{"formula": "a-InGaZnO4 (low density, 4.75 g/cc)", "case": "O atom (bonded to 2 In and 1 Ga; 3.14 Å from the defect) at interstitial H (charge -1; as a hydroxyl; nearest metals Ga at 2.6 Å, In at 2.9 Å, In at 3.0 Å, Ga at 3.8 Å and Zn at 3.8 Å)", "xc": "r2SCAN", "remark": "such values missed their lab check; a learned potential made the glass; metals trap two of the electrons, and in HSE06 such forms are almost never as stable as charge +1", "quadrupole coupling C_Q of ¹⁷O [MHz]": 5.73, "field-gradient asymmetry η": 0.30}
{"formula": "amorphous Ga-Zn oxide (Ga:Zn = 1:2)", "case": "O atom (bonded to 2 Ga and 2 Zn; to 2 Ga and 1 Zn without the defect; 2.70 Å from the defect) at interstitial H (charge -1; as H on metal; nearest metals Zn at 1.6 Å, Zn at 1.8 Å, Ga at 2.8 Å, Ga at 2.9 Å and Ga at 3.1 Å)", "xc": "r2SCAN", "remark": "such values missed their lab check; a learned potential made the glass; usually not the lowest form at this charge", "quadrupole coupling C_Q of ¹⁷O [MHz]": 4.09, "field-gradient asymmetry η": 0.37}
{"formula": "amorphous Ga-Zn-O with Ga:Zn = 1:1", "case": "O atom (bonded to 2 Ga and 2 Zn; 3.93 Å from the defect) at interstitial H (charge -1; as a hydroxyl; nearest metals Zn at 2.5 Å, Ga at 2.6 Å, Zn at 2.6 Å, Zn at 2.6 Å and Zn at 2.6 Å)", "xc": "LAK on r²SCAN geometries", "remark": "such values missed their lab check; a learned potential made the glass; it may ionize in a larger cell; metals trap two of the electrons, and in HSE06 such forms are almost never as stable as charge +1; includes a lasting rearrangement of the glass", "quadrupole coupling C_Q of ¹⁷O [MHz]": 3.04}
{"formula": "amorphous In-Ga-Zn oxide (In:Ga:Zn = 2:1:1)", "case": "O atom (bonded to 2 In and 2 Ga at 1.88 to 2.51 Å), defect-free, quenched sample 4", "xc": "r²SCAN with semicore states", "remark": "such values missed their lab check; a learned potential made the glass; the sign means little, as η is near 1", "quadrupole coupling C_Q of ¹⁷O [MHz]": 2.72}
{"formula": "amorphous In-Ga-Zn oxide (In:Ga:Zn = 10:1:1)", "case": "O atom (bonded to 4 In; 3.12 Å from the defect) at an O vacancy (charge +2; the missing O was bonded to 3 In and 1 Zn; nearest metals In at 2.5 Å, In at 2.5 Å, In at 2.6 Å, Zn at 2.7 Å and In at 3.3 Å)", "xc": "HSE06 on r²SCAN geometries", "remark": "such values missed their lab check; a learned potential made the glass", "quadrupole coupling C_Q of ¹⁷O [MHz]": -2.21}
{"formula": "non-crystalline In–Ga–Zn oxide with [In]:[Ga]:[Zn] = 4:1:1", "case": "O atom (bonded to 4 In; 3.47 Å from the defect) at interstitial H (charge +1; as a hydroxyl; nearest metals In at 2.6 Å, In at 2.6 Å, In at 2.7 Å, In at 3.2 Å and In at 3.5 Å)", "xc": "r2SCAN", "remark": "such values missed their lab check; a learned potential made the glass; the structure isn't a minimum in HSE06", "quadrupole coupling C_Q of ¹⁷O [MHz]": 2.81, "field-gradient asymmetry η": 0.38}
{"formula": "non-crystalline In–Ga–Zn oxide with [In]:[Ga]:[Zn] = 2:1:2", "case": "O atom (bonded to 1 Ga and 3 Zn; 3.45 Å from the defect) at interstitial H (charge -1; as a hydroxyl; nearest metals Ga at 2.4 Å, Zn at 2.4 Å, Zn at 2.6 Å, Zn at 2.7 Å and Zn at 2.9 Å)", "xc": "LAK on r²SCAN geometries", "remark": "such values missed their lab check; a learned potential made the glass; metals trap two of the electrons, and in HSE06 such forms are almost never as stable as charge +1; includes a lasting rearrangement of the glass", "quadrupole coupling C_Q of ¹⁷O [MHz]": -2.80}
{"formula": "non-crystalline In–Ga–Zn oxide with [In]:[Ga]:[Zn] = 2:3:1", "case": "O atom (bonded to 3 In and 1 Ga; 3.17 Å from the defect) at an O vacancy holding two H (charge +2; as one H on metal and a hydroxyl; the missing O was bonded to 2 In, 1 Ga and 1 Zn; nearest metals Ga at 1.8 Å, In at 2.2 Å, Zn at 2.5 Å, In at 2.5 Å and In at 3.6 Å)", "xc": "r2SCAN", "remark": "such values missed their lab check; a learned potential made the glass; the sign means little, as η is near 1", "quadrupole coupling C_Q of ¹⁷O [MHz]": 2.30, "field-gradient asymmetry η": 0.90}
{"formula": "amorphous In-Ga-Zn oxide (In:Ga:Zn = 1:3:2)", "case": "O atom (bonded to 1 In and 2 Ga; 3.38 Å from the defect) at interstitial H (charge +1; as a hydroxyl; nearest metals Zn at 2.4 Å, In at 2.5 Å, In at 2.8 Å, Ga at 2.9 Å and Zn at 2.9 Å)", "xc": "HSE06 on r²SCAN geometries", "remark": "such values missed their lab check; a learned potential made the glass", "quadrupole coupling C_Q of ¹⁷O [MHz]": -2.98}
{"formula": "non-crystalline In–Ga–Zn oxide with [In]:[Ga]:[Zn] = 1:2:1", "case": "O atom (bonded to 1 In, 1 Ga and 2 Zn; 3.76 Å from the defect) at an O vacancy (charge +2; the missing O was bonded to 1 In and 2 Ga; nearest metals In at 1.8 Å, Ga at 2.1 Å, Ga at 2.9 Å, Zn at 3.2 Å and Ga at 3.3 Å)", "xc": "LAK on r²SCAN geometries", "remark": "such values missed their lab check; a learned potential made the glass", "quadrupole coupling C_Q of ¹⁷O [MHz]": -3.26}